Simulation summary

Tl2CdSnTe4 in I-42m, no. 121 | r2SCAN+rVV10 | formation energy from the elements: -0.38 eV/atom
La3FeO6 in Cmc21, no. 36 | r2SCAN+U | min. optical phonon freq. (Γ point): 67 cm⁻¹